Simulation summary

crystal; space group; system; theory; remark; mean electron mass [electron masses]
WMoO6; Amm2; +3% uniaxial strain along [010]; DFT (LDA); doubtful: the result may have an error that comes from the set-up or the analysis; 0.39
ordered Sn₀.₂₅Si₀.₇₅C; P4̄3m, no. 215; biaxially strained by -0.5% in the (111) plane; DFT-PBEsol; -; 0.62